Task: estimate the DFT (r2SCAN) result for BaLa$_2$Ga$_6$ (space group P6/mmm).
Answer: interband contribution to ε$_2$ at 0.5 eV 24, interband contribution to ε$_2$ at 0.75 eV 21, interband contribution to ε$_2$ at 1 eV 17, interband contribution to ε$_2$ at 1.25 eV 24, interband contribution to ε$_2$ at 1.5 eV 24 and interband contribution to ε$_2$ at 2 eV 11

Task: estimate the DFT (r2SCAN) result for CaAg$_2$Zn$_4$ (space group I4/mmm).
Answer: interband contribution to ε$_2$ at 0.5 eV 92, interband contribution to ε$_2$ at 0.75 eV 53, interband contribution to ε$_2$ at 1 eV 52, interband contribution to ε$_2$ at 1.25 eV 25, interband contribution to ε$_2$ at 1.5 eV 18 and interband contribution to ε$_2$ at 2 eV 12

Q: What does DFT (r2SCAN) give for L11 PtAg?
A: The interband contribution to ε$_2$ at 0.5 eV is 28, the interband contribution to ε$_2$ at 0.75 eV is 23, the interband contribution to ε$_2$ at 1 eV is 29, the interband contribution to ε$_2$ at 1.25 eV is 23, the interband contribution to ε$_2$ at 1.5 eV is 18 and the interband contribution to ε$_2$ at 2 eV is 14.

Q: What does r2SCAN+rVV10 give for AuSb (space group Cmcm)?
A: The interband contribution to ε$_2$ at 3 eV is 12 and the interband contribution to ε$_2$ at 5 eV is 5.7.

Q: What does DFT (r2SCAN) give for TbIrGe2 (space group Immm)?
A: The interband contribution to ε$_2$ at 3 eV is 14 and the interband contribution to ε$_2$ at 5 eV is 11.

Task: estimate the DFT (r2SCAN) result for BaPt4In4 (space group P42/nmc).
Answer: interband contribution to ε$_2$ at 3 eV 8.6 and interband contribution to ε$_2$ at 5 eV 5.3

Q: What does DFT (r2SCAN) give for ThMgZn$_4$ (space group P6/mmm)?
A: The interband contribution to ε$_2$ at 3 eV is 12 and the interband contribution to ε$_2$ at 5 eV is 10.

Q: What does DFT (r2SCAN) give for RuRh$_5$ (space group Cmmm)?
A: The interband contribution to ε$_2$ at 0.5 eV is 241, the interband contribution to ε$_2$ at 0.75 eV is 108, the interband contribution to ε$_2$ at 1 eV is 71, the interband contribution to ε$_2$ at 1.25 eV is 60, the interband contribution to ε$_2$ at 1.5 eV is 52 and the interband contribution to ε$_2$ at 2 eV is 35.

Task: estimate the DFT (r2SCAN) result for Y$_2$Cu$_5$Zn$_5$ (space group Pmmm).
Answer: interband contribution to ε$_2$ at 3 eV 7.1 and interband contribution to ε$_2$ at 5 eV 6.9

Q: What does DFT (r2SCAN) give for LaInSn$_6$ (space group P4/mmm)?
A: The interband contribution to ε$_2$ at 3 eV is 15 and the interband contribution to ε$_2$ at 5 eV is 3.6.

Q: What does DFT (r2SCAN) give for La$_2$RuGe (space group P2$_1$/m)?
A: The interband contribution to ε$_2$ at 0.5 eV is 76, the interband contribution to ε$_2$ at 0.75 eV is 49, the interband contribution to ε$_2$ at 1 eV is 38, the interband contribution to ε$_2$ at 1.25 eV is 29, the interband contribution to ε$_2$ at 1.5 eV is 23 and the interband contribution to ε$_2$ at 2 eV is 18.

Task: estimate the DFT (r2SCAN) result for TiFe$_4$Pd (space group F$\bar{4}$3m).
Answer: interband contribution to ε$_2$ at 3 eV 17 and interband contribution to ε$_2$ at 5 eV 7.1

Q: What does DFT (r2SCAN) give for the rubidium molybdenum selenide RbMo6Se7 (space group #148)?
A: The interband contribution to ε$_2$ at 3 eV is 10 and the interband contribution to ε$_2$ at 5 eV is 10.

Q: What does DFT (r2SCAN) give for Hf4SiC2 (space group Cmcm)?
A: The interband contribution to ε$_2$ at 3 eV is 13 and the interband contribution to ε$_2$ at 5 eV is 9.4.

Task: estimate the DFT (r2SCAN) result for SrYPd$_2$In$_4$ (space group Amm2).
Answer: interband contribution to ε$_2$ at 0.5 eV 61, interband contribution to ε$_2$ at 0.75 eV 43, interband contribution to ε$_2$ at 1 eV 29, interband contribution to ε$_2$ at 1.25 eV 23, interband contribution to ε$_2$ at 1.5 eV 20 and interband contribution to ε$_2$ at 2 eV 18

Q: What does DFT (r2SCAN) give for SrLa2Au6 (space group P6/mmm)?
A: The interband contribution to ε$_2$ at 3 eV is 4.8 and the interband contribution to ε$_2$ at 5 eV is 6.1.

Task: estimate the DFT (r2SCAN) result for LaAu$_2$Sb (space group Pmmn).
Answer: interband contribution to ε$_2$ at 3 eV 14 and interband contribution to ε$_2$ at 5 eV 8.2

Q: What does DFT (r2SCAN) give for Zr4Ir3 (space group R-3m)?
A: The interband contribution to ε$_2$ at 0.5 eV is 33, the interband contribution to ε$_2$ at 0.75 eV is 29, the interband contribution to ε$_2$ at 1 eV is 26, the interband contribution to ε$_2$ at 1.25 eV is 22, the interband contribution to ε$_2$ at 1.5 eV is 24 and the interband contribution to ε$_2$ at 2 eV is 19.

Q: What does DFT (r2SCAN) give for NbV$_3$Mo$_4$ (space group P4/mmm)?
A: The interband contribution to ε$_2$ at 0.5 eV is 66, the interband contribution to ε$_2$ at 0.75 eV is 40, the interband contribution to ε$_2$ at 1 eV is 30, the interband contribution to ε$_2$ at 1.25 eV is 30, the interband contribution to ε$_2$ at 1.5 eV is 30 and the interband contribution to ε$_2$ at 2 eV is 28.

Task: estimate the DFT (r2SCAN) result for Cu4Ag3 (space group I4/mmm).
Answer: interband contribution to ε$_2$ at 0.5 eV 16, interband contribution to ε$_2$ at 0.75 eV 9.3, interband contribution to ε$_2$ at 1 eV 8.1, interband contribution to ε$_2$ at 1.25 eV 4.9, interband contribution to ε$_2$ at 1.5 eV 2.3 and interband contribution to ε$_2$ at 2 eV 4.4

Task: estimate the DFT (r2SCAN) result for Ta2GeC (space group P63/mmc).
Answer: interband contribution to ε$_2$ at 3 eV 17 and interband contribution to ε$_2$ at 5 eV 12

Q: What does DFT (r2SCAN) give for Pt5AgSi (space group P4/mmm)?
A: The interband contribution to ε$_2$ at 0.5 eV is 90, the interband contribution to ε$_2$ at 0.75 eV is 47, the interband contribution to ε$_2$ at 1 eV is 33, the interband contribution to ε$_2$ at 1.25 eV is 24, the interband contribution to ε$_2$ at 1.5 eV is 23 and the interband contribution to ε$_2$ at 2 eV is 22.

Task: estimate the DFT (r2SCAN) result for Ti$_4$Ni$_2$C (space group Fd$\bar{3}$m).
Answer: interband contribution to ε$_2$ at 0.5 eV 84, interband contribution to ε$_2$ at 0.75 eV 42, interband contribution to ε$_2$ at 1 eV 31, interband contribution to ε$_2$ at 1.25 eV 26, interband contribution to ε$_2$ at 1.5 eV 21 and interband contribution to ε$_2$ at 2 eV 16

Task: estimate the r2SCAN+rVV10 result for Sr$_2$LaSe$_3$ (space group P$\bar{3}$m1).
Answer: interband contribution to ε$_2$ at 3 eV 0.28 and interband contribution to ε$_2$ at 5 eV 6.8

Task: estimate the DFT (r2SCAN) result for Pt$_9$AuGa$_2$ (space group P4/mmm).
Answer: interband contribution to ε$_2$ at 0.5 eV 88, interband contribution to ε$_2$ at 0.75 eV 59, interband contribution to ε$_2$ at 1 eV 38, interband contribution to ε$_2$ at 1.25 eV 32, interband contribution to ε$_2$ at 1.5 eV 29 and interband contribution to ε$_2$ at 2 eV 32

Q: What does DFT (r2SCAN) give for Mo$_2$Co$_3$Ga (space group P6$_3$/mmc)?
A: The interband contribution to ε$_2$ at 0.5 eV is 84, the interband contribution to ε$_2$ at 0.75 eV is 64, the interband contribution to ε$_2$ at 1 eV is 52, the interband contribution to ε$_2$ at 1.25 eV is 42, the interband contribution to ε$_2$ at 1.5 eV is 33 and the interband contribution to ε$_2$ at 2 eV is 30.

Task: estimate the DFT (r2SCAN) result for LaYPdZn (space group Amm2).
Answer: interband contribution to ε$_2$ at 0.5 eV 85, interband contribution to ε$_2$ at 0.75 eV 52, interband contribution to ε$_2$ at 1 eV 36, interband contribution to ε$_2$ at 1.25 eV 26, interband contribution to ε$_2$ at 1.5 eV 20 and interband contribution to ε$_2$ at 2 eV 10

Task: estimate the DFT (r2SCAN) result for MgTiZn$_2$ (space group P4/mmm).
Answer: interband contribution to ε$_2$ at 0.5 eV 24, interband contribution to ε$_2$ at 0.75 eV 26, interband contribution to ε$_2$ at 1 eV 32, interband contribution to ε$_2$ at 1.25 eV 30, interband contribution to ε$_2$ at 1.5 eV 20 and interband contribution to ε$_2$ at 2 eV 21

Q: What does DFT (r2SCAN) give for Ni$_2$Rh$_5$Pt (space group I4/mmm)?
A: The interband contribution to ε$_2$ at 3 eV is 14 and the interband contribution to ε$_2$ at 5 eV is 4.2.

Task: estimate the DFT (r2SCAN) result for CaScPt$_2$Zn$_2$ (space group P$\bar{3}$m1).
Answer: interband contribution to ε$_2$ at 0.5 eV 35, interband contribution to ε$_2$ at 0.75 eV 22, interband contribution to ε$_2$ at 1 eV 18, interband contribution to ε$_2$ at 1.25 eV 16, interband contribution to ε$_2$ at 1.5 eV 17 and interband contribution to ε$_2$ at 2 eV 12

Task: estimate the DFT (r2SCAN) result for ZrPd$_6$Pt$_2$ (space group C2/m).
Answer: interband contribution to ε$_2$ at 3 eV 16 and interband contribution to ε$_2$ at 5 eV 7.2

Task: estimate the DFT (r2SCAN) result for Mg$_2$Rh$_2$PdZn$_5$ (space group P4/mbm).
Answer: interband contribution to ε$_2$ at 3 eV 9.4 and interband contribution to ε$_2$ at 5 eV 7.0